Calculated properties

[PET-MAD-S 1.6 (machine-learned potential)] AlPd2Cu (P4/mmm): bulk modulus = 145 GPa
[EAM (force field)] Ti-Ta-Co compound Ti₃TaCo₄ (R3̄m) (remark: without LO-TO splitting): top optical phonon = 274 cm⁻¹
[GGA-PBEsol] Er₂NO (R3̄m) (remark: not the ground state; doubtful: a reported test of magnetic order or of stability may not show what is said of it): net moment = 1.28 μB per atom
[GGA-PBEsol] NiSc (Pm-3m): computed band gap = 0.00 eV